Computed values

## Ho-Co-Cu compound HoCo3Cu2 in P6/mmm, no. 191, (10-10) surface, terminated by HoCo over Cu
DFT (r2SCAN) results
work function φ: 3.47 eV

## manganese cobalt aluminum boride Mn2CoAl2B2 in Cmmm, no. 65, (010) surface, terminated by Al over Co
DFT (r2SCAN) results
work function φ: 3.45 eV

## titanium gallium nitride Ti3GaN in Cmcm, no. 63, (001) surface, terminated by Ti over N
DFT (r2SCAN) results
work function φ: 3.67 eV

## W-Ru compound WRu7 in P-6m2, no. 187, (10-10) surface, terminated by 2 Ru over WRu
DFT (r2SCAN) results
work function φ: 4.71 eV

## U-Ir-Ga compound UIrGa5 in P4/mmm, no. 123, (112) surface, terminated by 2 Ga over UIrGa
DFT (r2SCAN) results
work function φ: 4.24 eV

## strontium indium phosphide Sr5In2P6 in Pbam, no. 55, (010) surface, terminated by half a plane of Sr over Sr and P
r2SCAN+rVV10 results
work function φ: 2.70 eV

## Ti2GeSi in P21/m, (100) surface, ending in TiSi over Ge
DFT (r2SCAN) results
work function φ: 4.12 eV

## Mg-Pd-Cu compound MgPd4Cu3 in P4/mmm, no. 123, (100) surface, terminated by MgPd2Cu over Pd2Cu2
DFT (r2SCAN) results
work function φ: 4.45 eV

## V2W2Mo3 in C2/m, (010) surface, ending in V2W2Mo3 over V2W2Mo3
DFT (r2SCAN) results
work function φ: 4.69 eV

## palladium gold fluoride PdAuF4 in C2/c, no. 15, (11-1) surface, terminated by half a plane of F over F and F
DFT (r2SCAN) results
work function φ: 7.09 eV

## Y-Co compound Y3Co2 in Pnnm, no. 58, (100) surface, terminated by Y over Co
DFT (r2SCAN) results
work function φ: 2.57 eV

## C11b moly disilicide (101) surface, terminated by Si over Mo
DFT (r2SCAN) results
work function φ: 5.07 eV
lab value: MoSi2 (I4/mmm): work function = 4.73 eV